First-principles data

transition-state theory on r2SCAN+rVV10 gives the reaction MoH(C5H5)2* + H2 → MoH2(C5H5)* + CpH on amorphous Ta2O5 with 4.7 OH per nm² after the reaction O-H* + MoCp2H2 → O-MoH(C5H5)2* + H2 (10 Pa gas pressure, 1.27 nm² cell) (remark: not checked against measurements; one patch of a glass that a learned potential made; the precursor's own reaction is doubtful; the slab has a lower form) a log₁₀ of the Arrhenius prefactor for the surface reaction starting from the adsorbed state, in s⁻¹, at 250 °C of 10.5 and a common logarithm of the forward reaction rate coefficient (per second, from the adsorbed state) at 250 °C of -8.2. transition-state theory on r2SCAN+rVV10 gives the reaction Ru(EtCp)2 → Ru(EtCp)* + EtCp* (opening one of the surface's Si-N bonds; Ru(EtCp)2 = bis(ethylcyclopentadienyl)ruthenium) on amorphous Si3N4 with 4.3 F and 4.3 NH per nm² (1.16 nm² cell, gas at 10 Pa) (remark: this method missed its lab check on sticking probabilities; crowded by its periodic images; its edge-sharing tetrahedra may be unusually reactive; one patch of a glass that a learned potential made; the slab has a lower form; with estimated vibrations) a log₁₀ of the Arrhenius prefactor for the surface reaction starting from the adsorbed state, in s⁻¹, at 250 °C of 12.9 and a common logarithm of the forward reaction rate coefficient (per second, from the adsorbed state) at 250 °C of -14.9. transition-state theory on r2SCAN+rVV10 gives the reaction Hf(NMe2)4 → HfC8H24N4(H)* (in which the surface's O-H bond parts, with what it took from the surface in brackets; Hf(NMe2)4 = tetrakis(dimethylamido)hafnium) at a full inhibitor layer of butyltrihydroxysilane (bound by Si(nBu)(OH)3 + OH* → SiC4H11O3* + H2O; 4.2 per nm²), less one molecule per cell, on amorphous HfO2 with 6.7 OH per nm² (1.19 nm² cell, gas at 10 Pa) (remark: not checked against measurements; from a constrained structure, not a true saddle; one patch of a glass that a learned potential made; the reference layer relaxed to a lower form; with estimated vibrations) a log₁₀ of the Arrhenius prefactor for the surface reaction starting from the adsorbed state, in s⁻¹, at 250 °C of 9.9 and a common logarithm of the forward reaction rate coefficient (per second, from the adsorbed state) at 250 °C of 8.6. transition-state theory on r2SCAN+rVV10 predicts that the reaction [C8H17S]* + HfCl4 → Cl* + [C8H17S]HfCl3* at a full inhibitor layer of 1-octanethiol (bound by OctSH → C8H17S* + ½ H2; 6.1 per nm²), less one molecule per cell, on bare W(110) surface (10 Pa gas pressure, 1.48 nm² cell) (remark: not checked against measurements; from a constrained structure, not a true saddle; the top may be a constrained point on the way into the layer; with estimated vibrations) has a log₁₀ of the Arrhenius prefactor for the surface reaction starting from the adsorbed state, in s⁻¹, at 250 °C of 12.1 and a common logarithm of the forward reaction rate coefficient (per second, from the adsorbed state) at 250 °C of -2.4. transition-state theory on r2SCAN+rVV10 predicts that the reaction Ru(tmm)(CO)3 → Ru(tmm)(CO)2* + CO* (Ru(tmm)(CO)3 = tricarbonyl(trimethylenemethane)ruthenium) at a full inhibitor layer of butanoic acid (bound by nPrCOOH → C4H7O2* + ½ H2; 6.1 per nm²) on bare Cu(111) (1.48 nm² cell, gas at 10 Pa) (remark: not checked against measurements; a higher saddle may lie on the way; a surface atom is drawn up, over an unknown barrier; an unconfirmed saddle; the inhibitors move aside, over an unknown barrier; with estimated vibrations) has a log₁₀ of the Arrhenius prefactor for the surface reaction starting from the adsorbed state, in s⁻¹, at 250 °C of 12.6 and a common logarithm of the forward reaction rate coefficient (per second, from the adsorbed state) at 250 °C of -16.8. transition-state theory on r2SCAN+rVV10 gives the reaction [C5H7O2]* + TiCl4 → Cl* + [C5H7O2]TiCl3* at a full inhibitor layer of acetylacetone (enol) (bound by Hacac → C5H7O2* + ½ H2; 3.4 per nm²), less one molecule per cell, on clean (100)-oriented TiN surface (10 Pa gas pressure, 1.78 nm² cell) (remark: not checked against measurements; from a constrained structure, not a true saddle; the adsorbed precursor is ionized, so this holds only at about one per cell; the top may be a constrained point on the way into the layer; with estimated vibrations) a log₁₀ of the Arrhenius prefactor for the surface reaction starting from the adsorbed state, in s⁻¹, at 250 °C of 11.1 and a common logarithm of the forward reaction rate coefficient (per second, from the adsorbed state) at 250 °C of 6.7. transition-state theory on r2SCAN+rVV10 gives the reaction MoCl5 → MoCl4* + Cl* at a full inhibitor layer of butylphosphonic acid (bound by BuPO3H2 → PC4H10O3* + H*; 2.8 per nm²) on wurtzite CoO(0001) with 5.7 bridging OH per nm² (a model of cobalt's native oxide) (1.40 nm² cell, gas at 10 Pa) (remark: not checked against measurements; from a constrained structure, not a true saddle; with estimated vibrations) a log₁₀ of the Arrhenius prefactor for the surface reaction starting from the adsorbed state, in s⁻¹, at 400 °C of 13.0 and a common logarithm of the forward reaction rate coefficient (per second, from the adsorbed state) at 400 °C of 4.3. transition-state theory on r2SCAN+rVV10 gives the reaction CoCp2 → Co(C5H5)* + C5H5* (CoCp2 = bis(cyclopentadienyl)cobalt) on bare Mo(110) surface (10 Pa gas pressure, 1.12 nm² cell) (remark: this method missed its lab check on sticking probabilities; crowded by its periodic images; from a constrained structure, not a true saddle; the adsorbed molecule has a nearly broken bond; with estimated vibrations) a log₁₀ of the Arrhenius prefactor for the surface reaction starting from the adsorbed state, in s⁻¹, at 250 °C of 13.2 and a common logarithm of the forward reaction rate coefficient (per second, from the adsorbed state) at 250 °C of -1.5. transition-state theory on r2SCAN+rVV10 predicts that the reaction O-[C3H9Si]* + Al(iBu)3 → O-Al(iBu)2* + [C3H9Si]iBu (Al(iBu)3 = triisobutylaluminium) at a full inhibitor layer of (dimethylamino)trimethylsilane (bound by SiMe3(NMe2) + H* → SiC3H9* + C2H7N; 2.8 per nm²) on amorphous SiO2 with 4.1 OH per nm² (1.45 nm² cell, gas at 10 Pa) (remark: not checked against measurements; from a constrained structure, not a true saddle; one patch of a glass that a learned potential made; the slab has a lower form; with estimated vibrations) has a log₁₀ of the Arrhenius prefactor for the surface reaction starting from the adsorbed state, in s⁻¹, at 250 °C of 11.7 and a common logarithm of the forward reaction rate coefficient (per second, from the adsorbed state) at 250 °C of -9.4. transition-state theory on r2SCAN+rVV10 gives the reaction O-[C10H23Si]* + MoO2Cl2 → O-MoOCl2(O[C10H23Si])* at a full inhibitor layer of (dimethylamino)dimethyl(octyl)silane (bound by SiMe2(nOct)(NMe2) + H* → SiC10H23* + C2H7N; 2.7 per nm²), less one molecule per cell, on OH-terminated amorphous Al2O3 (7.2 OH nm⁻²) (10 Pa gas pressure, 1.11 nm² cell) (remark: not checked against measurements; one patch of a glass that a learned potential made; the slab has a lower form; with estimated vibrations) a log₁₀ of the Arrhenius prefactor for the surface reaction starting from the adsorbed state, in s⁻¹, at 400 °C of 10.2 and a common logarithm of the forward reaction rate coefficient (per second, from the adsorbed state) at 400 °C of 3.9. transition-state theory on r2SCAN+rVV10 predicts that the reaction [C4H9S]* + CoCp2 → C5H5* + [C4H9S]Co(C5H5) (CoCp2 = bis(cyclopentadienyl)cobalt) at a full inhibitor layer of butanethiol (bound by BuSH → C4H9S* + ½ H2; 5.7 per nm²) on bare Ru(0001) surface (10 Pa gas pressure, 1.57 nm² cell) (remark: not checked against measurements; from a constrained structure, not a true saddle; with estimated vibrations) has a log₁₀ of the Arrhenius prefactor for the surface reaction starting from the adsorbed state, in s⁻¹, at 250 °C of 11.7 and a common logarithm of the forward reaction rate coefficient (per second, from the adsorbed state) at 250 °C of -41.5. transition-state theory on r2SCAN+rVV10 gives the reaction Ru(chd)(CO)3 → Ru(chd)(CO)2* + CO* (Ru(chd)(CO)3 = tricarbonyl(1,3-cyclohexadiene)ruthenium) on model Ru native oxide: disordered RuO2 overlayer on Ru(0001), 3.8 OH per nm² (10 Pa gas pressure, 1.57 nm² cell) (remark: this method missed its lab check on sticking probabilities; a lower, reacted state exists; one patch of a glass that a learned potential made; with estimated vibrations) a log₁₀ of the Arrhenius prefactor for the surface reaction starting from the adsorbed state, in s⁻¹, at 250 °C of 11.7 and a common logarithm of the forward reaction rate coefficient (per second, from the adsorbed state) at 250 °C of 3.4.